DFT results

When HgPdS2 (P21/c) is calculated with r2SCAN, of the electrons alone, at long wavelengths, the birefringence magnitude is 0.420 and the refractive index is 3.340.
We ran r2SCAN, of the electrons alone, at long wavelengths on NaGaTe2 (I4/mcm) and found that its birefringence magnitude is 0.481 and its refractive index is 2.892.
We ran r2SCAN, of the electrons alone on Cs2KBiBr6 (P21/c) and found that its birefringence magnitude is 0.019 and its refractive index is 1.772.
We ran HSE06, of the electrons alone, at long wavelengths on delafossite copper gallium oxide (R-3m) and found that its birefringence magnitude is 0.235 and its refractive index is 2.176.
When Na2Te5 (P-1) is calculated with r2SCAN, of the electrons alone, at long wavelengths, the birefringence magnitude is 2.145 and the refractive index is 4.140.
When RbTlBr4 (I41/a) is calculated with r2SCAN, of the electrons alone, at long wavelengths, the birefringence magnitude is 0.014.
When copper zinc silicon sulfide (Pc) is calculated with r2SCAN, of the electrons alone, at long wavelengths, the birefringence magnitude is 0.054 and the refractive index is 2.602.
We ran r2SCAN, of the electrons alone, at long wavelengths on Sn2TeI2 (R-3m) and found that its birefringence magnitude is 0.917 and its refractive index is 3.390.